* Si$_{4}$C(11$\bar{2}$0) surface [R$\bar{3}$m], 3.5 Å film: HSE06 (remark: doubtful: it includes the strain energy of another functional's geometry) surface formation energy 0.82 J/m²
* Hf$_{6}$ZrTi$_{2}$(10$\bar{1}$0) surface [P6/mmm], 12.6 Å film: PBEsol surface formation energy 2.17 J/m²
* BaPdSbO6 [P312], (11-20) surface, 5.3 Å thick layer: r2SCAN surface formation energy 1.05 J/m²
* Ti$_{2}$WCu$_{4}$Al(001) surface [P2$_{1}$/m], 11.3 Å film: PBEsol surface formation energy 2.17 J/m²
* Mg$_{2}$MnSe$_{3}$(100) surface [Imm2], 4.2 Å film: PBEsol+SOC (remark: not the ground state; doubtful: it includes the strain energy of another functional's geometry) surface formation energy 0.42 J/m²
* Sr$_{3}$As$_{2}$(0001) surface [P$\bar{3}$m1], 6.7 Å film: PET-OMat-S (machine-learned potential) surface formation energy 0.34 J/m²
* Ti$_{2}$GaGe$_{3}$(110) surface [Amm2], 7.7 Å film: OFR2 (remark: doubtful: it includes the strain energy of another functional's geometry) surface formation energy 1.38 J/m²
* CaNi$_{2}$SiAs(100) surface [I4mm], 6.0 Å film: PET-OMat-S (machine-learned potential) surface formation energy 1.09 J/m²
* NbRhNi [Amm2], (100) surface, 9.6 Å film: r2SCAN+rVV10 surface formation energy 2.82 J/m²
* CaPdSeO$_{6}$(11$\bar{2}$0) surface [P312], 7.5 Å film: HSE06 surface formation energy 1.37 J/m²
* Co$_{3}$PtNi$_{3}$(0001) surface [P6$_{3}$/m], 4.1 Å film: r2SCAN surface formation energy 1.99 J/m²
* RbMgIrCl$_{6}$(11$\bar{2}$0) surface [P312], 9.4 Å film: LDA (remark: doubtful: it includes the strain energy of another functional's geometry) surface formation energy 0.54 J/m²
* HfNi$_{2}$B$_{2}$(100) surface [I4/mmm], 6.8 Å film: HSE06 (remark: doubtful: it includes the strain energy of another functional's geometry) surface formation energy 3.29 J/m²
* Sc$_{2}$Se(100) surface [Pnma], 3.6 Å film: PET-OMat-S (machine-learned potential) surface formation energy 0.83 J/m²
* CaCO$_{3}$-IIIb(100) surface, 8.7 Å film: HSE06 (remark: doubtful: it includes the strain energy of another functional's geometry) surface formation energy 0.39 J/m²; vs measured: CaCO3 (R-3c): surface energy 0.23 J/m² (single crystal, solid-vapour)
* W$_{2}$Pt$_{3}$Pd(110) surface [Pmm2], 6.8 Å film: EAM (force field) surface formation energy 1.97 J/m²
* V$_{4}$Co$_{5}$(110) surface [I4/mmm], 10.7 Å film: MEAM (force field) surface formation energy 2.39 J/m²
* Ba$_{2}$Sr$_{3}$Pd(100) surface [Immm], 11.0 Å film: r2SCAN surface formation energy 0.47 J/m²
* LiSrAs(010) surface [Pnma], 4.5 Å film: r2SCAN surface formation energy 0.78 J/m²
* Zn$_{6}$S$_{5}$Se(100) surface [C2], 5.7 Å film: PBEsol surface formation energy 0.56 J/m²
* FeSeO4 [Pmn21], (100) surface, 11.9 Å film: HSE12 (remark: not the ground state; doubtful: the cell isn't fully relaxed) surface formation energy 0.36 J/m²
* IrSi [P21/c], (010) surface, 20.5 Å film: optB88-vdW (remark: doubtful: it includes the strain energy of another functional's geometry) surface formation energy 2.12 J/m²
* Ti$_{2}$ZnSn(100) surface [I4/mmm], 6.0 Å film: r2SCAN surface formation energy 1.48 J/m²
* FeCuAl [P4/nmm], (100) surface, 5.8 Å film: SCAN+rVV10 (remark: doubtful: it includes the strain energy of another functional's geometry) surface formation energy 2.25 J/m²